## ZnInGaO4 [R3m], Sb on Zn's site
DFT-r2SCAN results
nearest-neighbour Sb–O distance, charge state +3: 1.90 Å
displacement of Sb from the lattice site in charge state +3: 0.11 Å
nearest-neighbour Sb–O distance, charge state +2: 1.99 Å
displacement of Sb from the lattice site in charge state +2: 0.06 Å
nearest-neighbour Sb–O distance, charge state +1: 2.10 Å
displacement of Sb from the lattice site in charge state +1: 0.06 Å

## amorphous HfO₂ film surface carrying 6.7 fluorine atoms per nm², reaction HfBr2* + F* + HBr(g) → HfBr3* + HF(g) at a top Hf atom (originally bonded to 5 F and 1 O), in-plane supercell area: 1.19 nm2
RPBE//r2SCAN+rVV10 results
remark: not checked against measurements; a state may be metastable; one patch of a glass that a learned potential made; the surface is metastable, as it has a lower form
energy of reaction for ligand uptake: 0.41 eV

## gas-phase dissociative electron attachment e⁻ + Y(vinyl)Cl2 → Y(vinyl)Cl⁻ (rearranged) + Cl
B2GP-PLYP-D3(BJ)//ωB97X-D3(BJ) results
remark: not checked against measurements
thermochemical threshold at 0 K: 4.34 eV

## an isolated pair of neutral Sn and Lu atoms, lowest electronic state found, relative to the separate atoms
scalar-relativistic LDA results
remark: not checked against measurements
interaction energy ΔE_int at 0.4 Å: 7887.8 eV
interaction energy ΔE_int at 0.45 Å: 5425.1 eV
interaction energy ΔE_int at 0.5 Å: 3828.7 eV
interaction energy ΔE_int at 0.6 Å: 2062.2 eV
interaction energy ΔE_int at 0.7 Å: 1176.2 eV
interaction energy ΔE_int at 0.8 Å: 688.2 eV

## ordered Mg₀.₆₂₅Hg₀.₃₇₅ [P6₃/mcm], DFT-r2SCAN optimised crystal structure
DFT-r2SCAN results
(ρ₀λ)_a, constant mean free path: 18.2 ×10⁻¹⁶ Ω m²
ρλ along the c axis at constant λ: 15.0 ×10⁻¹⁶ Ω m²
ρ·λ (constant-MFP model, with ρ taken as 3/Tr σ): 17.0 ×10⁻¹⁶ Ω m²

## adsorbate-free (111) surface of CoSi₂ with Si/Co/Si as its top three atomic layers, O atom (bonded to H and C, and to Si of the surface) of intact adsorbed iPrOH, at a coverage of 0.91/nm²
r2SCAN+rVV10 results
d(O–H): 0.97 Å
d(O–C): 1.50 Å
O–Si(surf) bond length: 1.86 Å
height z (z = 0 at the top heavy atom of the adsorbate-free surface): 1.7 Å

## Ca-Si co-doped wurtzite GaN with 25% Ca and 25% Si on the cation sites, fully relaxed, single Ga₂₄Ca₁₂Si₁₂N₄₈ SQS
DFT-PBEsol results
remark: not checked against measurements
static dielectric tensor component ε11 = ε22 at constant strain (3 ∥ c): 11.86
static dielectric constant along c at fixed strain: 12.62

## electrochemical reduction of [Sb(OH)₄(H₂O)₂]⁺(aq) by 2 e⁻ to give [Sb(OH)₄]⁻(aq) with loss of 2 H₂O
r2SCAN-D4/SMD//B3LYP-D4 with 12 explicit outer waters results
remark: the method's mean absolute error on like measurements is 0.30 V
standard redox potential (vs. SHE): 0.20 V